| Compound | Space group | Theory | Result |
|---|---|---|---|
| tetragonal InO | I4/mmm, tetragonal | HSE06 | theoretical Eg^dir 1.63 eV; mass per unit volume 5.98 g cm⁻³ |
| CsNaAc2O4 | P3m1 | PBEsol | theoretical Eg^dir 2.59 eV |
| rhombohedral K4TeSe2 | R-3m, rhombohedral | HSE06 | theoretical Eg^dir 2.15 eV |
| tetragonal NaSr2ReO6 | I4/m, tetragonal | HSE06 | theoretical Eg^dir 3.54 eV |